First-principles data

Crystal; Symmetry; Theory; Remark; Zone-center LO phonon frequency [1/cm]; experiment
2H-tungsten diselenide; -; BLYP; "it relaxed far from the starting structure; the highest of several in any direction"; 281; -
rutile tin dioxide; No. 136; revPBE+D3; the highest of several in any direction; 709; -
thiospinel zinc thiochromite; -; r²SCAN+rVV10; "the highest of several; with HSE06's ε∞"; 399; -
rocksalt indium monotelluride; -; rev-vdW-DF2; the same as its TO mode, since it is a metal in this method; 85.0; -
delafossite copper indium oxide; No. 166; r²SCANh; the highest of several in any direction; 731; -
rocksalt europium telluride; -; PBE+D3; the same as its TO mode, since it is a metal in this method; 122; EuTe (phase not stated): zone-centre LO phonon 145 cm⁻¹ (1.8 K, resonant Raman scattering)
spinel mercury chromium sulfide; -; r²SCAN+D4; "the highest of several; with HSE06's ε∞"; 381; -
Ruddlesden-Popper strontium orthotitanate; -; BLYP; the highest of several in any direction; 665; -
S3SnZr; No. 62; RPBE; "it relaxed far from the starting structure; the highest of several in any direction"; 315; -
perovskite potassium magnesium fluoride; -; r2SCAN; the highest of several; 565; -
wakefieldite (yttrium orthovanadate); -; revPBE; the highest of several in any direction; 913; -
rutile MnF2; P42/mnm; revPBE+D3; "D3 may have made this false; the highest of several in any direction"; 466; -